transition-state theory on rev-vdW-DF2//r²SCAN+rVV10 predicts that MoOCl4 adsorbed on a full inhibitor layer of acetic acid (bound by AcOH + OH* → C2H3O2* + H2O; 5.4 per nm²) on amorphous Al2O3 with 7.2 OH per nm² (1.11 nm² cell) (remark: not checked against measurements; one patch of a glass that a learned potential made; the reference layer relaxed to a lower form; the slab has a lower form; with estimated vibrations) has a k$_{B}$ T² d ln k$_{des}$/dT for molecular desorption at 400 °C of 0.65 eV, a decadic logarithm of the molecular desorption rate constant in s⁻¹ at 250 °C of 11.3 and a decadic logarithm of the molecular desorption rate constant in s⁻¹ at 400 °C of 12.7. r²SCAN+rVV10 predicts that a free-standing (001) film of 6 cation layers cut from tetragonal (P42/nmc) ZrO2 (indexed on a 3.6 × 3.6 × 5.2 Å cell, with 4 H2O taken up on each face per 26 Å² cell) (remark: not checked against measurements; it may have no barrier to the lower form; only metastable) has a σ$_{surf}$ along the 5.08 Å cell vector (tension-positive convention) of -0.99 N/m, a τ$_{⊥}$ (surface stress normal to the 5.08 Å cell edge, tension positive) of -0.98 N/m and a surface shear stress magnitude along the 5.08 Å cell vector of 1.29 N/m.